Simulation summary

Calculations on a Sb atom (in Br2Sb; bonded to 2 Br, and to O of the surface) of the adsorbed product of the step O-H* + SbBr3 → O-SbBr2* + HBr on α-cristobalite SiO2(101) with 4.9 single silanols per nm² (coverage 0.61 per nm²) with PBEsol ΔSCF on r2SCAN+rVV10 geometries (remark: not checked against measurements; the product may have lower forms; less sure, as electrons probably drifted into a level that the hole pulls down) yield a core-level Sb 3d5/2 binding-energy shift (relative to Sb bonded to 3 Br in gaseous SbBr3) of -0.78 eV.